Computed values

We ran r²SCAN+rVV10 on Zn2HgSe3 (P1) (on the lattice of Zn2HgS3) and found that its hole conductivity effective mass (directional harmonic mean) is 0.466 mₑ. When Cs2ZnClI3 (Immm) (on the lattice of Cs2CdClI3) is calculated with GGA-PBEsol, the hole conductivity effective mass (directional harmonic mean) is 3.539 mₑ.